DFT results

Mn1 N2 W1 (Pbcm, orthorhombic) by r2SCAN meta-GGA → bulk modulus B0 267 GPa
Al1 F4 Rb1 (P4/mmm, tetragonal) by r2SCAN+rVV10 → bulk modulus B0 69 GPa
Cu1 Eu2 Li1 Sb2 (Pmma, orthorhombic) by r2SCAN meta-GGA → bulk modulus B0 45 GPa
Al3 C3 Cr4 Lu2 (C2/m, monoclinic) by r2SCAN meta-GGA → bulk modulus B0 145 GPa
O6 Sn2 V1 W1 (P1, triclinic) by r2SCAN+rVV10 → bulk modulus B0 43 GPa
WReC (P63/mmc) by r2SCAN meta-GGA → bulk modulus B0 367 GPa
Be1 Sc2 Si2 (P4/mbm, tetragonal) by DFT (PBE) → bulk modulus B0 101 GPa
BaGaSn (P63/mmc) by r2SCAN meta-GGA → bulk modulus B0 39 GPa
Eu1 O6 Ta2 (P4/mmm, tetragonal) by DFT (PBE) → bulk modulus B0 200 GPa
B2 Co1 V1 (Amm2, orthorhombic) by r2SCAN meta-GGA → bulk modulus B0 260 GPa
La1 O4 Rb1 Ti1 (P4/nmm, tetragonal) by r2SCAN+rVV10 → bulk modulus B0 100 GPa
Bi2 Cl1 Eu1 O4 (P4/mmm, tetragonal) by DFT (PBE) → bulk modulus B0 62 GPa
Hf3 Pb1 (Pm-3m, cubic) by r2SCAN meta-GGA → bulk modulus B0 112 GPa
scrutinyite (PbO2) by r2SCAN meta-GGA → bulk modulus B0 125 GPa [observed: bulk modulus 141 GPa (II)]
As2 Na2 Pt1 (Cmcm, orthorhombic) by r2SCAN+rVV10 → bulk modulus B0 34 GPa
LaPtCuGe2 (P4/nmm) by DFT (PBE) → bulk modulus B0 107 GPa